Crystal	Space group	System	Functional	Remark	Result
NbAs	I41md	suspended (001)-oriented film, 1.77 nm in thickness,, 12 atomic layers thick, inequivalent surfaces, Nb-terminated top covered by an ordered nitrogen overlayer at 8.3 atoms nm⁻², T = 300 K, current ∥ the more conductive in-plane ⟨100⟩ axis	RPBE on rescaled r2SCAN geometries	not checked against measurements	ballistic-limit G/W 7.13 G₀/nm; Sharvin conductance per unit area 0.310 ×10¹⁵ S/m²; bulk-normalized ballistic conductance per area 5.80; conductivity relative to bulk at the same constant relaxation time 4.51; ballistic conductance normalised by that of the bare film for the same transport direction 1.20
aqueous cleavage of the Hf-N bond of Hf(NH2)3-NHHf(NH2)3 (a cluster model of a nitrogen-rich nitride of Hf) by HF	-	3 additional explicit H₂O, etchant at 1 mol L⁻¹, path starting with binding of the new group at the metal center	r2SCAN-D4/SMD//B3LYP-D4	this method missed its lab check; the change with temperature is unreliable; the metal has fewer neighbors than in many solids, so may react far more easily than its film; the metal may hold too few waters; ωB97M-V's barriers on metals are below measured ones; forms with a further bridge, which can be much lower, were left out	log10 of the pseudo-first-order Eyring rate constant per bond in s⁻¹ at 80 °C and 1 mol/L etchant 6.8